Computed values

## Si on C's site near the interface of SiO2 on 4H-SiC(1-100), 0.7 Å into the 4H-SiC from interface 1, at a site bonded to 4 Si
HISS results
remark: one site in one model; includes a wider rearrangement of the stack; the same calculation in HSE06 missed its lab check
defect effective U parameter centered on charge state +3: 0.09 eV
defect effective U parameter centered on charge state +2: 1.01 eV